HSE06 run on La2Ni4P3 [I-4m2], neutral phosphorus monovacancy (6-fold site), pure-element reservoirs, 36-atom supercell (remark: doubtful: it includes the strain energy of another functional's geometry) finished: formation energy E_f = 3.81 eV
PBEsol run on PdSnY [P31m], neutral tin monovacancy, pure-element reservoirs, 27-atom supercell finished: formation energy E_f = 2.69 eV